With HSEsol, we obtain for S4 Sb3 [P63/m, #176] a density of states within about 0.4 eV of the Fermi energy of 0.330 states/eV per atom.

With PBEsol, we obtain for Mg3Pb4S7 [R-3m] a density of states within about 0.4 eV of the Fermi energy of 0.044 states/eV per atom.

Calculations on As3 P1 Si4 Ti2 V2 [I4mm, #107] with r2SCAN yield a density of states within about 0.4 eV of the Fermi energy of 0.339 states/eV per atom, a polycrystalline shear modulus in the Voigt-Reuss-Hill approximation of 112.0 GPa, a Young's modulus (Voigt–Reuss–Hill average) of 268.3 GPa, a C11 of 342.5 GPa, a C12 of 36.47 GPa and a C13 of 64.82 GPa.

With TASK, we obtain for Al1 Ga5 N2 Sb4 [P3m1, #156] (on the lattice of Ga5AlN2As4) a density of states within about 0.4 eV of the Fermi energy of 0.113 states/eV per atom.

Calculations on Ag1 Au1 In5 Pd5 [Cm, #8] (-0.5% biaxial strain in the (100) plane) with r2SCAN yield a density of states within about 0.4 eV of the Fermi energy of 0.362 states/eV per atom, a strain energy of 0.542 meV/atom and an average in-plane normal stress (+ tensile, − compressive) of -0.978 GPa.

Calculations on S8 Ti5 Zr1 [Cmmm, #65] (+1.5% uniaxial strain along [001]) with PBEsol yield a density of states within about 0.4 eV of the Fermi energy of 0.680 states/eV per atom and a uniaxial stress (tension positive) of 2.195 GPa.

Calculations on Ge2 Ir5 Ni2 Si2 [P3m1, #156] (on the lattice of Co5Ni2Si2Ge2) with PBEsol yield a density of states within about 0.4 eV of the Fermi energy of 0.527 states/eV per atom.

Calculations on Ag2 Co1 Sc3 [Cmmm, #65] (+2.4% biaxial strain in the (001) plane) with MVS yield a density of states within about 0.4 eV of the Fermi energy of 0.742 states/eV per atom.

Calculations on spinel CuCr2S4 (started as I41/amd) with LDA yield a density of states within about 0.4 eV of the Fermi energy of 0.484 states/eV per atom and a max. atomic spin moment m_s of 2.360 μ_B.

With r2SCAN, we obtain for Ag1 Al8 Ir1 Ni6 [Cmmm, #65] a density of states within about 0.4 eV of the Fermi energy of 0.381 states/eV per atom.

Calculations on Al8 Ir1 Ni2 Pt1 Rh4 [Imm2, #44] (-3% uniaxial strain along [001]) with BLYP yield a density of states within about 0.4 eV of the Fermi energy of 0.429 states/eV per atom.

With r2SCAN, we obtain for Ag4 In3 Sn3 [P2/c, #13] a density of states within about 0.4 eV of the Fermi energy of 0.370 states/eV per atom.

Calculations on Ge2 Hg1 Ni8 Zn5 [Cmmm, #65] with PBEsol yield a density of states within about 0.4 eV of the Fermi energy of 0.499 states/eV per atom.

With PBEsol, we obtain for Fe6IrPtAl8 [I4/mmm] a density of states within about 0.4 eV of the Fermi energy of 0.839 states/eV per atom, a spin polarisation of the electronic states near the Fermi level of -47.10 %, a max. atomic spin moment m_s of 0.733 μ_B and an orbital magnetic moment of the most magnetic element of 0.031 μ_B.

Calculations on Rh1 Ta1 [Pmma, #51] with LDA yield a density of states within about 0.4 eV of the Fermi energy of 0.827 states/eV per atom.

Calculations on B1 Ga1 N1 Sb1 [P3m1, #156] (at 3 GPa) with r2SCAN yield a density of states within about 0.4 eV of the Fermi energy of 0.135 states/eV per atom.